Computed values

chalcopyrite CdSnP<sub>2</sub> / optB88-vdW / formation energy per atom -0.09 eV/atom; vs measured: formation enthalpy = -89.8 kJ/mol
Fe<sub>2</sub>Pt<sub>3</sub>Mn (No. 12) / r2SCAN (remark: not the ground state) / formation energy per atom -0.42 eV/atom
ZnPtSn (No. 216) / MS-PBEl / formation energy per atom -0.50 eV/atom
AuLi<sub>4</sub> (No. 139) / r2SCAN / formation energy per atom -0.26 eV/atom